Formula & Symmetry & Functional & Volume [A^3/atom] \\
\hline
monoclinic AuTaWTe5 & P2/c, no. 13 & r²SCAN+rVV10 & 27 \\